KNaSi2O5 (P2_1/c) by r²SCAN => calculated VBM–CBM gap 5.36 eV
Cu3Nb2O8 (P-1) by r²SCAN => ρ 5.59 g/cm³, formation energy ΔEcp relative to the most competing phases 28 meV/atom, cohesive energy of the solid 5.52 eV per atom
HfNb2C2 (Immm), interstitial N by r²SCAN => binding energy for single-N insertion 2.93 eV, relaxation volume of one N interstitial -1.8 Å³, N-induced change in net cell magnetic moment (one atom added) 0.00 Bohr magnetons
Sc2Si3O9 (P6_3/mcm) by r²SCAN => ρ 3.15 g/cm³, formation energy ΔEcp relative to the most competing phases 127 meV/atom, cohesive energy of the solid 6.63 eV per atom